Simulation summary

compound; space group; system; method; remark; result
monoclinic K2HgSiSSe3; Cm, no. 8; -; hybrid DFT (HSE06); -; E_form -0.84 eV atom⁻¹
hexagonal MgTa2B6; P6/mmm, no. 191; -; RPA@r2SCAN; -; E_form -0.59 eV atom⁻¹
Fe2Pt3Mn2; C2/m; -; optPBE-vdW; "not the ground state; doubtful: it includes the strain energy of another functional's geometry"; E_form -0.14 eV atom⁻¹
Ni2CuSe6; C2/m; -1% uniaxial strain along [010]; HSE12; -; mean density of states in a window of roughly ±0.2 eV centred on E_F 0.367 states/eV per atom
Sc2N3; P-3m1; -; r2SCAN+SOC; -; mean density of states in a window of roughly ±0.2 eV centred on E_F 0.859 states/eV per atom
tetragonal MnCoFe2; P4/mmm, no. 123; uniaxially strained by +1.5% along [001], zero transverse strain; rSCAN; -; magnetization M 1.97 μB/atom
cubic PdCd; Pm-3m, no. 221; -; DFT-LDA; doubtful; ⟨v_F⟩ 8.014 10⁵ m/s
1T-NbTe2; P-3m1; -1.6% uniaxial strain along [11-20]; HISS; -; "mean density of states in a window of roughly ±0.2 eV centred on E_F 0.478 states/eV per atom; ⟨v_F⟩ 6.024 10⁵ m/s"